| Formula | System | Functional | Remark | Log10 of the Eyring rate per bond in s⁻¹ (80 °C, 1 mol/L of preassociated etchant) |
|---|---|---|---|---|
| wet-etch step in which aqueous OH⁻ and N(CH3)4⁺ together break the Si-Ge bond of the SiGe model SiH(GeH3)2-GeH3 | 3 further explicit waters, etchant at 1 mol/L, its parts already together, associative path | ωB97M-V/C-PCM//B3LYP-D4 | this method missed its lab check; the change with temperature is unreliable; ωB97M-V's barriers for Ge and SiGe are far above those from measured etch rates | 5.1 |
| H2O2/HF oxidation of the Ge-Ge bond in GeH2(OH)-GeH3, a cluster model of germanium, in water | 3 further explicit waters, etchant at 1 mol/L, its parts already together, multistep oxidation | LC-ωPBE-D3(BJ)/SMD//B3LYP-D4 | this method missed its lab check; the change with temperature is unreliable; ωB97M-V's barriers for Ge and SiGe are far above those from measured etch rates | -10.4 |